{"compound": "4H-SiC", "space_group": "P63mc", "system": "F on C's site next to Mg on Si's site, 4H polytype, charge 0, spin 1/2, on the hexagonal site of C and the quasi-cubic site of Si, about C1 symmetry, nucleus: Si with 4 C at 1.87 to 1.89 Å, 2.92 Å from the atom with the most spin", "method": "DD-PBE0 on HSE06 geometries", "remark": "this charge is never the stable one; the isotropic part lacks core polarization", "²⁹Si isotropic hf coupling (Axx + Ayy + Azz)/3 [MHz]": -28.1, "A_dip(²⁹Si) (A∥ = A_iso + 2A_dip) [MHz]": -2.41}
{"compound": "diamond cubic Si", "system": "interstitial vanadium atom adjacent to substitutional Au, charge 0, spin 1, about C3v symmetry, nucleus: Si with 4 Si at 2.35 to 2.36 Å, 8.22 Å from the atom with the most spin, mean of 3 alike", "method": "HSE06", "remark": "the isotropic part lacks core polarization", "²⁹Si isotropic hf coupling (Axx + Ayy + Azz)/3 [MHz]": 6.19, "A_dip(²⁹Si) (A∥ = A_iso + 2A_dip) [MHz]": 1.31}